{"compound": "gaseous PdO⁺", "system": "quartet, cation of: palladium monoxide", "method": "B2GP-PLYP-D3(BJ)//ωB97X-D3(BJ)", "remark": "the doublet is spin-contaminated, so the true gap may differ much", "electronic energy difference E(doublet) − E(quartet) [eV]": 0.43}
{"compound": "gaseous CoI(CO)⁺", "system": "quartet, cation of: carbonyliodocobalt", "method": "B2GP-PLYP-D3(BJ)//ωB97X-D3(BJ)", "remark": "the doublet is spin-contaminated, so the true gap may differ much; a ground state's spin is unsure", "electronic energy difference E(doublet) − E(quartet) [eV]": -0.09}
{"compound": "gaseous Mo(EtCp)(NO)⁻", "system": "quartet, anion of: (ethylcyclopentadienyl)(nitrosyl)molybdenum", "method": "PBE0-D3(BJ)//ωB97X-D3(BJ)", "remark": "the doublet is spin-contaminated, so the true gap may differ much", "electronic energy difference E(doublet) − E(quartet) [eV]": 0.41}
{"compound": "gaseous Fe(C6H6)⁻", "system": "quartet, anion of: (benzene)iron", "method": "PBE0-D3(BJ)//ωB97X-D3(BJ)", "remark": "the doublet is spin-contaminated, so the true gap may differ much; a ground state's spin is unsure", "electronic energy difference E(doublet) − E(quartet) [eV]": 0.26}
{"compound": "gaseous CoCp⁻", "system": "quartet, anion of: (cyclopentadienyl)cobalt", "method": "PBE0-D3(BJ)//ωB97X-D3(BJ)", "remark": "the doublet is spin-contaminated, so the true gap may differ much; a structure keeps a stray imaginary mode", "electronic energy difference E(doublet) − E(quartet) [eV]": 0.27}
{"compound": "gaseous Ru(O2CH)", "system": "name: (formato)ruthenium", "method": "PBE0-D3(BJ)//ωB97X-D3(BJ)", "remark": "the doublet is spin-contaminated, so the true gap may differ much", "electronic energy difference E(doublet) − E(quartet) [eV]": 0.49}
{"compound": "gaseous Nb(NH2)2", "system": "name: diamidoniobium", "method": "B2GP-PLYP-D3(BJ)//ωB97X-D3(BJ)", "remark": "the doublet is spin-contaminated, so the true gap may differ much", "electronic energy difference E(doublet) − E(quartet) [eV]": 0.34}
{"compound": "gaseous IrF⁺", "system": "quartet, cation of: iridium monofluoride", "method": "PBE0-D3(BJ)//ωB97X-D3(BJ)", "remark": "the doublet is spin-contaminated, so the true gap may differ much", "electronic energy difference E(doublet) − E(quartet) [eV]": 0.43}
{"compound": "gaseous FeI2(CO)2⁺", "system": "quartet, rearranged, cation of: dicarbonyldiiodoiron", "method": "PBE0-D3(BJ)//ωB97X-D3(BJ)", "remark": "the doublet is spin-contaminated, so the true gap may differ much", "electronic energy difference E(doublet) − E(quartet) [eV]": 0.44}
{"compound": "gaseous Co(SiCl3)⁺", "system": "quartet, rearranged, cation of: (trichlorosilyl)cobalt", "method": "ωB97M-V//ωB97X-D3(BJ)", "remark": "the doublet is spin-contaminated, so the true gap may differ much; a ground state's spin is unsure", "electronic energy difference E(doublet) − E(quartet) [eV]": 0.07}
{"compound": "gaseous ReO", "system": "name: rhenium monoxide", "method": "B2GP-PLYP-D3(BJ)//ωB97X-D3(BJ)", "remark": "the doublet is spin-contaminated, so the true gap may differ much; a ground state's spin is unsure; lacks the spin-orbit correction", "electronic energy difference E(doublet) − E(quartet) [eV]": 0.04}
{"compound": "gaseous NbO", "system": "name: niobium monoxide", "method": "PBE0-D3(BJ)//ωB97X-D3(BJ)", "remark": "the doublet is spin-contaminated, so the true gap may differ much", "electronic energy difference E(doublet) − E(quartet) [eV]": 0.58}
{"compound": "gaseous Mo(O)Et", "system": "name: ethyloxomolybdenum", "method": "r2SCAN-D4//ωB97X-D3(BJ)", "remark": "the doublet is spin-contaminated, so the true gap may differ much", "electronic energy difference E(doublet) − E(quartet) [eV]": 0.42}
{"compound": "gaseous MoCl3(OMe)⁻", "system": "quartet, anion of: trichloro(methoxo)molybdenum", "method": "PBE0-D3(BJ)//ωB97X-D3(BJ)", "remark": "the doublet is spin-contaminated, so the true gap may differ much", "electronic energy difference E(doublet) − E(quartet) [eV]": 0.51}
{"compound": "gaseous MoF3Cl⁻", "system": "quartet, anion of: chlorotrifluoromolybdenum", "method": "B2GP-PLYP-D3(BJ)//ωB97X-D3(BJ)", "remark": "the doublet is spin-contaminated, so the true gap may differ much", "electronic energy difference E(doublet) − E(quartet) [eV]": 0.50}
{"compound": "gaseous Hf(MeCp)2⁻", "system": "quartet, anion of: bis(methylcyclopentadienyl)hafnium", "method": "B2GP-PLYP-D3(BJ)//ωB97X-D3(BJ)", "remark": "more diffuse functions might bind the anion more", "electronic energy difference E(doublet) − E(quartet) [eV]": 0.06}
{"compound": "gaseous IrF3(NH2)", "system": "name: amidotrifluoroiridium", "method": "B2GP-PLYP-D3(BJ)//ωB97X-D3(BJ)", "electronic energy difference E(doublet) − E(quartet) [eV]": 0.39}
{"compound": "gaseous MoH4⁻", "system": "quartet, anion of: molybdenum tetrahydride", "method": "r2SCAN-D4//ωB97X-D3(BJ)", "electronic energy difference E(doublet) − E(quartet) [eV]": 0.54}
{"compound": "gaseous CoMe(CO)⁺", "system": "quartet, cation of: carbonyl(methyl)cobalt", "method": "B2GP-PLYP-D3(BJ)//ωB97X-D3(BJ)", "remark": "the doublet is spin-contaminated, so the true gap may differ much", "electronic energy difference E(doublet) − E(quartet) [eV]": 0.01}
{"compound": "gaseous ZrCpCl⁻", "system": "quartet, anion of: chloro(cyclopentadienyl)zirconium", "method": "B2GP-PLYP-D3(BJ)//ωB97X-D3(BJ)", "remark": "the doublet is spin-contaminated, so the true gap may differ much; a ground state's spin is unsure", "electronic energy difference E(doublet) − E(quartet) [eV]": 0.06}
{"compound": "gaseous FeOF2⁺", "system": "quartet, cation of: difluorooxoiron", "method": "ωB97M-V//ωB97X-D3(BJ)", "remark": "the doublet is spin-contaminated, so the true gap may differ much; a ground state's spin is unsure; spin-contaminated", "electronic energy difference E(doublet) − E(quartet) [eV]": 0.53}
{"compound": "gaseous W(OH)2⁻", "system": "quartet, anion of: dihydroxotungsten", "method": "r2SCAN-D4//ωB97X-D3(BJ)", "remark": "the doublet is spin-contaminated, so the true gap may differ much", "electronic energy difference E(doublet) − E(quartet) [eV]": 0.18}
{"compound": "gaseous RhF⁺", "system": "quartet, cation of: rhodium monofluoride", "method": "ωB97M-V//ωB97X-D3(BJ)", "remark": "the doublet is spin-contaminated, so the true gap may differ much", "electronic energy difference E(doublet) − E(quartet) [eV]": 0.36}
{"compound": "gaseous ZrCpF⁻", "system": "quartet, anion of: (cyclopentadienyl)fluorozirconium", "method": "B2GP-PLYP-D3(BJ)//ωB97X-D3(BJ)", "remark": "a ground state's spin is unsure", "electronic energy difference E(doublet) − E(quartet) [eV]": 0.00}
{"compound": "gaseous MoCl4(PMe3)2⁻", "system": "quartet, anion of: tetrachlorobis(trimethylphosphine)molybdenum", "method": "B2GP-PLYP-D3(BJ)//ωB97X-D3(BJ)", "remark": "the doublet is spin-contaminated, so the true gap may differ much", "electronic energy difference E(doublet) − E(quartet) [eV]": 0.56}
{"compound": "gaseous IrOF3⁻", "system": "quartet, anion of: trifluorooxoiridium", "method": "PBE0-D3(BJ)//ωB97X-D3(BJ)", "remark": "a ground state's spin is unsure", "electronic energy difference E(doublet) − E(quartet) [eV]": 0.05}
{"compound": "gaseous MoBr(CO)2", "system": "name: bromodicarbonylmolybdenum", "method": "B2GP-PLYP-D3(BJ)//ωB97X-D3(BJ)", "remark": "a ground state's spin is unsure", "electronic energy difference E(doublet) − E(quartet) [eV]": -0.06}
{"compound": "gaseous RhFCl2⁺", "system": "quartet, cation of: dichlorofluororhodium", "method": "r2SCAN-D4//ωB97X-D3(BJ)", "remark": "a ground state's spin is unsure", "electronic energy difference E(doublet) − E(quartet) [eV]": 0.40}
{"compound": "gaseous RuS2⁻", "system": "quartet, anion of: ruthenium disulfide", "method": "ωB97M-V//ωB97X-D3(BJ)", "remark": "a ground state's spin is unsure", "electronic energy difference E(doublet) − E(quartet) [eV]": 0.04}
{"compound": "gaseous MoCl2(NCMe)2⁺", "system": "quartet, cation of: bis(acetonitrile)dichloromolybdenum", "method": "ωB97M-V//ωB97X-D3(BJ)", "electronic energy difference E(doublet) − E(quartet) [eV]": 0.32}
{"compound": "gaseous WCl3Br⁻", "system": "quartet, anion of: bromotrichlorotungsten", "method": "ωB97M-V//ωB97X-D3(BJ)", "remark": "the doublet is spin-contaminated, so the true gap may differ much", "electronic energy difference E(doublet) − E(quartet) [eV]": 0.29}
{"compound": "gaseous MoO(acac)2⁻", "system": "quartet, anion of: bis(acetylacetonato)oxomolybdenum", "method": "PBE0-D3(BJ)//ωB97X-D3(BJ)", "remark": "a ground state's spin is unsure", "electronic energy difference E(doublet) − E(quartet) [eV]": 0.23}